Calculated properties

Task: estimate the DFT (r2SCAN) result for Cd3 Th1(11-20) surface (space group No. 194).
Answer: vacuum work function 3.97 eV